First-principles data

Crystal	Symmetry	System	Method	Remark	Result
WC	P-6m2	free-standing 0.71 nm thick (0001) film, 5 atomic layers, both faces W-terminated, with 6.8 N atoms/nm² adsorbed in an ordered layer on the top face, 300 K, current along [1-100]	PBEsol on rescaled r2SCAN geometries	not checked against measurements	G_ball/W (ΔEF = -0.2 eV) 7.00 G₀/nm; G_ball/W (ΔEF = -0.1 eV) 6.91 G₀/nm; G_ball/W (ΔEF = +0.1 eV) 5.29 G₀/nm; G_ball/W (ΔEF = +0.2 eV) 4.04 G₀/nm
TiSi2	Fddd	free-standing 1.24 nm thick (111) film, with a the shortest axis and c the longest, 20 atomic layers, both faces Si-terminated and cut 0.28 Å above the next Si layer, with 4.4 N atoms/nm² adsorbed in an ordered layer on the top face, 300 K, current along [1-10]	RPBE on rescaled r2SCAN geometries	not checked against measurements	G_ball/W (ΔEF = -0.2 eV) 7.01 G₀/nm; G_ball/W (ΔEF = -0.1 eV) 6.77 G₀/nm; G_ball/W (ΔEF = +0.1 eV) 6.08 G₀/nm; G_ball/W (ΔEF = +0.2 eV) 5.91 G₀/nm
zirconium trialuminide (Al3Zr)	I4/mmm	isolated 5.38 nm thick (001) slab, 37-atomic-layer D023 slab, both terminations Al, each cut 2.14 Å above the adjacent Al/Zr layer below it, 300 K, in-plane current along [110]	PBEsol + non-self-consistent spin-orbit coupling on rescaled r2SCAN geometries	not checked against measurements	G_ball/W (ΔEF = -0.2 eV) 28.1 G₀/nm; G_ball/W (ΔEF = -0.1 eV) 29.3 G₀/nm; G_ball/W (ΔEF = +0.1 eV) 31.2 G₀/nm; G_ball/W (ΔEF = +0.2 eV) 31.9 G₀/nm
Al1 Os1	Pm-3m	isolated 3.03 nm thick (111) slab, 35 atomic planes, both outermost planes Al, [10-1] transport at 300 K	PBEsol + non-self-consistent spin-orbit coupling on rescaled r2SCAN geometries	not checked against measurements	ballistic conductance divided by width (Gb/W) 31.0 G₀/nm; G_ballistic/A 0.795 ×10¹⁵ S/m²; (G_bal/A)/(G_bal/A)_bulk 0.636; conductivity ratio σ/σ_bulk assuming equal, constant relaxation times 0.368
Pt	Fm-3m	free-standing 0.68 nm thick (111) film, 3 atomic layers, with 7.5 F atoms/nm² adsorbed in an ordered layer on the top face, 300 K, current along [1-21]	r2SCAN on rescaled PBEsol geometries	not checked against measurements	ballistic conductance divided by width (Gb/W) 13.9 G₀/nm; G_ballistic/A 1.58 ×10¹⁵ S/m²; (G_bal/A)/(G_bal/A)_bulk 0.768; conductivity ratio σ/σ_bulk assuming equal, constant relaxation times 0.646; fraction of the adsorbate-free film's ballistic conductance along the same lattice direction 0.925
zirconium mononitride (ZrN)	Fm-3m	isolated 1.78 nm thick (110) slab, conduction along [001] at 300 K, 11 atomic planes thick	DFT-r2SCAN	not checked against measurements; magnetic here, unlike the bulk, perhaps spuriously	ballistic conductance divided by width (Gb/W) 20.0 G₀/nm; G_ballistic/A 0.869 ×10¹⁵ S/m²; (G_bal/A)/(G_bal/A)_bulk 0.828; conductivity ratio σ/σ_bulk assuming equal, constant relaxation times 0.695; ratio of majority-spin to total ballistic conductance 51 %
Ta2Si	I4/mcm	free-standing 1.16 nm thick (110) film, 11 atomic layers, both faces Ta-terminated and cut 0.75 Å above the next Si layer, 300 K, current along [1-1-1]	PBEsol + non-self-consistent spin-orbit coupling on rescaled r2SCAN geometries	not checked against measurements	G_ball/W (ΔEF = -0.2 eV) 6.76 G₀/nm; G_ball/W (ΔEF = -0.1 eV) 8.51 G₀/nm; G_ball/W (ΔEF = +0.1 eV) 6.76 G₀/nm; G_ball/W (ΔEF = +0.2 eV) 5.84 G₀/nm
iridium monosilicide (IrSi)	Pnma	isolated 1.88 nm thick (001) slab, 24-atomic-layer slab, both surfaces Si-terminated, unrelaxed spacing of 0.89 Å to the subsurface Ir layer, T = 300 K, transport along [010]	PBEsol + non-self-consistent spin-orbit coupling on rescaled r2SCAN geometries	not checked against measurements	G_ball/W (ΔEF = -0.2 eV) 12.1 G₀/nm; G_ball/W (ΔEF = -0.1 eV) 14.4 G₀/nm; G_ball/W (ΔEF = +0.1 eV) 15.5 G₀/nm; G_ball/W (ΔEF = +0.2 eV) 15.6 G₀/nm
Al1 Sc1	Pm-3m	isolated 0.95 nm thick (110) slab, conduction along [1-10] at 300 K, 4 atomic planes thick	RPBE on rescaled r2SCAN geometries	not checked against measurements	ballistic conductance divided by width (Gb/W) 4.99 G₀/nm; G_ballistic/A 0.401 ×10¹⁵ S/m²; (G_bal/A)/(G_bal/A)_bulk 1.03; conductivity ratio σ/σ_bulk assuming equal, constant relaxation times 0.648
Al3 Ni2	P-3m1	isolated 0.42 nm thick (10-10) slab, 4 atomic planes, both outermost planes Al, [1-210] transport at 300 K	DFT-r2SCAN	not checked against measurements; very sensitive to the Fermi level	G_ball/W (ΔEF = -0.2 eV) 0.990 G₀/nm; G_ball/W (ΔEF = -0.1 eV) 0.861 G₀/nm; G_ball/W (ΔEF = +0.1 eV) 3.84 G₀/nm; G_ball/W (ΔEF = +0.2 eV) 4.97 G₀/nm
CuAl2	I4/mcm	free-standing 0.75 nm thick (101) film, 12 atomic layers, both faces Al-terminated and cut 0.34 Å above the next Cu layer, with 4.3 F atoms/nm² adsorbed in an ordered layer on the top face, 300 K, current along [1-1-1]	PBEsol on rescaled r2SCAN geometries	not checked against measurements	ballistic conductance divided by width (Gb/W) 5.95 G₀/nm; G_ballistic/A 0.614 ×10¹⁵ S/m²; (G_bal/A)/(G_bal/A)_bulk 0.625; conductivity ratio σ/σ_bulk assuming equal, constant relaxation times 0.316; fraction of the adsorbate-free film's ballistic conductance along the same lattice direction 0.921
tantalum phosphide (TaP)	I41md	isolated 1.14 nm thick (001) slab, asymmetric slab of 8 atomic layers, ordered Cl adlayer (9 atoms/nm²) on the Ta-terminated top surface, 300 K, transport along the lower-conductivity in-plane <100> direction	PBEsol + non-self-consistent spin-orbit coupling on rescaled r2SCAN geometries	not checked against measurements	ballistic conductance divided by width (Gb/W) 3.72 G₀/nm; G_ballistic/A 0.254 ×10¹⁵ S/m²; (G_bal/A)/(G_bal/A)_bulk 7.11; conductivity ratio σ/σ_bulk assuming equal, constant relaxation times 5.62
Al2 Sc1	Fd-3m	isolated 0.69 nm thick (100) slab, N = 7 layers, Al-terminated both sides, T = 300 K, current along the poorer-conducting in-plane <110> axis	DFT-r2SCAN	not checked against measurements; the relaxation wasn't fully converged; magnetic here, unlike the bulk, perhaps spuriously; functionals differ widely on its moments	ballistic conductance divided by width (Gb/W) 3.30 G₀/nm; G_ballistic/A 0.369 ×10¹⁵ S/m²; (G_bal/A)/(G_bal/A)_bulk 0.678; conductivity ratio σ/σ_bulk assuming equal, constant relaxation times 0.524; ratio of majority-spin to total ballistic conductance 49 %
tantalum monocarbide (TaC)	Fm-3m	isolated 0.39 nm thick (111) slab, 3 atomic planes, both outermost planes Ta, [10-1] transport at 300 K	PBEsol + non-self-consistent spin-orbit coupling on rescaled r2SCAN geometries	not checked against measurements	G_ball/W (ΔEF = -0.2 eV) 5.71 G₀/nm; G_ball/W (ΔEF = -0.1 eV) 4.97 G₀/nm; G_ball/W (ΔEF = +0.1 eV) 4.55 G₀/nm; G_ball/W (ΔEF = +0.2 eV) 4.23 G₀/nm
purple gold (AuAl2)	Fm-3m	isolated 2.34 nm thick (110) slab, conduction along [001] at 300 K, 11 atomic planes thick	PBEsol + non-self-consistent spin-orbit coupling on rescaled r2SCAN geometries	not checked against measurements	G_ball/W (ΔEF = -0.2 eV) 16.6 G₀/nm; G_ball/W (ΔEF = -0.1 eV) 14.7 G₀/nm; G_ball/W (ΔEF = +0.1 eV) 13.3 G₀/nm; G_ball/W (ΔEF = +0.2 eV) 14.0 G₀/nm
Pd2Al3	P-3m1	free-standing 0.84 nm thick (11-20) film, 4 atomic layers, 300 K, current along [0001]	PBEsol + non-self-consistent spin-orbit coupling on rescaled r2SCAN geometries	not checked against measurements	G_ball/W (ΔEF = -0.2 eV) 6.54 G₀/nm; G_ball/W (ΔEF = -0.1 eV) 6.47 G₀/nm; G_ball/W (ΔEF = +0.1 eV) 6.26 G₀/nm; G_ball/W (ΔEF = +0.2 eV) 6.08 G₀/nm
niobium disilicide (NbSi2)	P6222	isolated 0.78 nm thick (10-11) slab, 20-layer slab, Si-terminated on both sides, outermost Si–Si interlayer spacing 0.67 Å before relaxation, transport along [11-2-3] at 300 K	DFT-r2SCAN	not checked against measurements; partly reconstructed from the ideal cut	ballistic conductance divided by width (Gb/W) 1.65 G₀/nm; G_ballistic/A 0.164 ×10¹⁵ S/m²; (G_bal/A)/(G_bal/A)_bulk 0.445; conductivity ratio σ/σ_bulk assuming equal, constant relaxation times 0.185
hafnium disilicide (HfSi2)	Cmcm	isolated 3.16 nm thick (010) slab, 21-atomic-layer slab, both surfaces Si-terminated, unrelaxed spacing of 2.10 Å to the subsurface Hf layer, T = 300 K, transport along [100]	RPBE on rescaled r2SCAN geometries	not checked against measurements	ballistic conductance divided by width (Gb/W) 15.5 G₀/nm; G_ballistic/A 0.376 ×10¹⁵ S/m²; (G_bal/A)/(G_bal/A)_bulk 0.992; conductivity ratio σ/σ_bulk assuming equal, constant relaxation times 0.867
Al3 Pt2	P-3m1	isolated 0.63 nm thick (01-12) slab, conduction along [01-1-1] at 300 K, 9 atomic planes thick	PBEsol + non-self-consistent spin-orbit coupling on rescaled r2SCAN geometries	not checked against measurements	ballistic conductance divided by width (Gb/W) 2.84 G₀/nm; G_ballistic/A 0.348 ×10¹⁵ S/m²; (G_bal/A)/(G_bal/A)_bulk 0.815; conductivity ratio σ/σ_bulk assuming equal, constant relaxation times 0.357
Ru2 Si1	Pnma	isolated 0.8 nm thick (010) slab, conduction along [100] at 300 K, 4 atomic planes thick	PBEsol + non-self-consistent spin-orbit coupling on rescaled r2SCAN geometries	not checked against measurements	G_ball/W (ΔEF = -0.2 eV) 3.06 G₀/nm; G_ball/W (ΔEF = -0.1 eV) 3.61 G₀/nm; G_ball/W (ΔEF = +0.1 eV) 3.91 G₀/nm; G_ball/W (ΔEF = +0.2 eV) 4.34 G₀/nm
diplatinum silicide (Pt2Si)	I4/mmm	isolated 1.83 nm thick (112) slab, conduction along [1-10] at 300 K, 9 atomic planes thick	PBEsol + non-self-consistent spin-orbit coupling on rescaled r2SCAN geometries	not checked against measurements	G_ball/W (ΔEF = -0.2 eV) 7.17 G₀/nm; G_ball/W (ΔEF = -0.1 eV) 7.47 G₀/nm; G_ball/W (ΔEF = +0.1 eV) 7.77 G₀/nm; G_ball/W (ΔEF = +0.2 eV) 8.15 G₀/nm
Rh	Fm-3m	free-standing 1.21 nm thick (110) film, 9 atomic layers, with 9.8 F atoms/nm² adsorbed in an ordered layer on the top face, 300 K, current along [1-10]	PBEsol on rescaled r2SCAN geometries	not checked against measurements; functionals differ widely on its moments	G_ball/W (ΔEF = -0.2 eV) 23.5 G₀/nm; G_ball/W (ΔEF = -0.1 eV) 23.8 G₀/nm; G_ball/W (ΔEF = +0.1 eV) 22.8 G₀/nm; G_ball/W (ΔEF = +0.2 eV) 25.6 G₀/nm
cobalt (Co)	Fm-3m	isolated 1.1 nm thick (110) slab, conduction along [1-10] at 300 K, 9 atomic planes thick	r2SCAN on rescaled PBEsol geometries	not checked against measurements; a lower magnetic state may have been missed	G_ball/W (ΔEF = -0.2 eV) 19.1 G₀/nm; G_ball/W (ΔEF = -0.1 eV) 18.9 G₀/nm; G_ball/W (ΔEF = +0.1 eV) 18.1 G₀/nm; G_ball/W (ΔEF = +0.2 eV) 18.6 G₀/nm
triniobium aluminide (Nb3Al)	Pm-3n	isolated 1.5 nm thick (100) slab, 11 atomic planes ending in Al/Nb at each surface, along whichever <100> direction in the film plane conducts better, 300 K	RPBE on rescaled r2SCAN geometries	not checked against measurements; functionals differ widely on its moments	ballistic conductance divided by width (Gb/W) 7.30 G₀/nm; G_ballistic/A 0.375 ×10¹⁵ S/m²; (G_bal/A)/(G_bal/A)_bulk 0.391; conductivity ratio σ/σ_bulk assuming equal, constant relaxation times 0.205
Al3Ti	I4/mmm	free-standing 0.91 nm thick (112) film, D022 structure, 4 atomic layers, 300 K, current along [1-10]	PBEsol on rescaled r2SCAN geometries	not checked against measurements; functionals differ widely on its moments	ballistic conductance divided by width (Gb/W) 4.31 G₀/nm; G_ballistic/A 0.365 ×10¹⁵ S/m²; (G_bal/A)/(G_bal/A)_bulk 0.746; conductivity ratio σ/σ_bulk assuming equal, constant relaxation times 0.407
Al3 Hf1	I4/mmm	isolated 2.96 nm thick (101) slab, tI8 D0₂₂ lattice, 33-layer slab cut 0.90 Å above the next Al layer, Al termination top and bottom, at 300 K, current parallel to [1-1-1]	PBEsol + non-self-consistent spin-orbit coupling on rescaled r2SCAN geometries	not checked against measurements; partly reconstructed from the ideal cut	G_ball/W (ΔEF = -0.2 eV) 17.4 G₀/nm; G_ball/W (ΔEF = -0.1 eV) 16.1 G₀/nm; G_ball/W (ΔEF = +0.1 eV) 13.6 G₀/nm; G_ball/W (ΔEF = +0.2 eV) 12.0 G₀/nm
PdSi	Pnma	free-standing 0.84 nm thick (100) film, 12 atomic layers, both faces Si-terminated and cut 0.97 Å above the next Pd layer, 300 K, current along [010]	PBEsol + non-self-consistent spin-orbit coupling on rescaled r2SCAN geometries	not checked against measurements	ballistic conductance divided by width (Gb/W) 5.13 G₀/nm; G_ballistic/A 0.477 ×10¹⁵ S/m²; (G_bal/A)/(G_bal/A)_bulk 0.969; conductivity ratio σ/σ_bulk assuming equal, constant relaxation times 0.767
PtAl2	Fm-3m	free-standing 1.46 nm thick (110) film, 7 atomic layers, 300 K, current along [001]	DFT-r2SCAN	not checked against measurements	G_ball/W (ΔEF = -0.2 eV) 13.7 G₀/nm; G_ball/W (ΔEF = -0.1 eV) 13.2 G₀/nm; G_ball/W (ΔEF = +0.1 eV) 13.2 G₀/nm; G_ball/W (ΔEF = +0.2 eV) 12.8 G₀/nm
MoP	P-6m2	free-standing 1.13 nm thick (11-20) film, 7 atomic layers, with 5.6 N atoms/nm² adsorbed in an ordered layer on the top face, 300 K, current along [1-100]	DFT-r2SCAN	not checked against measurements; magnetic here, unlike the bulk, perhaps spuriously; functionals differ widely on its moments	G_ball/W (ΔEF = -0.2 eV) 4.44 G₀/nm; G_ball/W (ΔEF = -0.1 eV) 3.85 G₀/nm; G_ball/W (ΔEF = +0.1 eV) 3.71 G₀/nm; G_ball/W (ΔEF = +0.2 eV) 3.94 G₀/nm
Al3 Cu2	P-3m1	isolated 2.99 nm thick (0001) slab, 30-atomic-layer slab, both surfaces Al-terminated, unrelaxed spacing of 0.95 Å to the subsurface Cu layer, T = 300 K, transport along [1-100]	RPBE on rescaled r2SCAN geometries	not checked against measurements; run without spin, though it may be magnetic	G_ball/W (ΔEF = -0.2 eV) 21.5 G₀/nm; G_ball/W (ΔEF = -0.1 eV) 22.4 G₀/nm; G_ball/W (ΔEF = +0.1 eV) 22.6 G₀/nm; G_ball/W (ΔEF = +0.2 eV) 21.0 G₀/nm
tantalum arsenide (TaAs)	I41md	isolated 0.59 nm thick (001) slab, non-symmetric slab, 4 layers of atoms, tantalum-terminated upper face decorated with ordered oxygen adatoms (8.4 nm⁻²), at 300 K, current parallel to the less resistive <100> axis in the film plane	DFT-r2SCAN	not checked against measurements	ballistic conductance divided by width (Gb/W) 3.99 G₀/nm; G_ballistic/A 0.527 ×10¹⁵ S/m²; (G_bal/A)/(G_bal/A)_bulk 12.9; conductivity ratio σ/σ_bulk assuming equal, constant relaxation times 13.5
Al3 Ru2	I4/mmm	isolated 1.43 nm thick (001) slab, 10-atomic-layer slab, both surfaces Al-terminated, unrelaxed spacing of 1.26 Å to the subsurface Ru layer, T = 300 K, transport along [110]	DFT-r2SCAN	not checked against measurements	G_ball/W (ΔEF = -0.2 eV) 10.1 G₀/nm; G_ball/W (ΔEF = -0.1 eV) 9.47 G₀/nm; G_ball/W (ΔEF = +0.1 eV) 8.43 G₀/nm; G_ball/W (ΔEF = +0.2 eV) 7.92 G₀/nm